trigonal Cs2HfWCl6 (space group #164) by DFT-PBE -> density 4.801 g/cm³, ⟨dNN⟩ 2.764 angstrom, lattice parameter along the a axis 7.929 angstrom, c lattice constant 5.342 angstrom, mean Hf-site bond distance (CN = 8) 2.624 angstrom
tetragonal EuNi2Ge2 (space group #139) by revPBE (remark: doubtful) -> N(E) within ~0.2 eV of EF 1.285 states/eV per atom, spin polarization near the Fermi level 43.97 %
L12 LuAl3 by DFT-PBE (remark: doubtful) -> average electron speed at the Fermi level 6.906 10⁵ m/s
cubic Cs2SnI6 (space group #225), under uniaxial strain of -2% in the [111] direction by WC -> strain-induced change in total energy 1.519 meV atom⁻¹, σ (uniaxial, tension positive) -0.613 GPa
monoclinic Ba2SrTi3O9 (space group #8), +0.5% biaxial strain parallel to (001) by PBE+U (remark: doubtful) -> electron effective mass m* 0.70 m_e
trigonal InGaAlAs3 (space group #156) by GFN1-xTB (tight binding) -> c44 13.74 GPa
orthorhombic TeGeO4 (space group #65) by DFT-PBE -> harmonic average of the effective mass of holes over crystal directions 0.555 m_e
rhombohedral InScN2 (space group #160) by DFT-HSE06 -> computed minimum vertical band gap 1.838 eV
Hg2B2O5 (space group P-1), on the lattice of Cd2B2O5 by DFT-PBE -> ⟨dNN⟩ 1.520 angstrom, mean Hg-site bond distance (CN = 6) 2.456 angstrom
trigonal In2AlP3 (space group #156), +2% biaxial strain in (11-20), no Poisson relaxation by GW (G0W0@PBE) -> computed minimum vertical band gap 1.312 eV
WSnTe4 (space group P3m1), at 1.5 GPa by WC+SOC (remark: doubtful: the result may have an error that comes from the set-up or the analysis) -> N(E) within ~0.2 eV of EF 0.613 states/eV per atom
rhombohedral RuCo2PtSi4 (space group #166) by DFT-PBEsol -> N(E) within ~0.2 eV of EF 0.476 states/eV per atom